formula  system  method  remark  s contribution to the local spin moment in the PAW sphere [electrons]
amorphous InGaZnO$_{4}$  H atom (neighbours Zn at 1.65 Å (which has 4 O), Zn at 2.11 Å (3 O), In at 2.25 Å (3 O); nearest O at 2.65 and 2.71 Å) at an O vacancy holding one H (charge 0; as H on metal; the missing O was bonded to 1 In and 3 Zn; nearest metals In at 1.6 Å, Zn at 2.2 Å, Zn at 2.3 Å, Zn at 3.0 Å and In at 3.2 Å)  LAK on r2SCAN geometries  a learned potential made the glass; it may ionize in a larger cell; this form is never the stable one in HSE06  0.036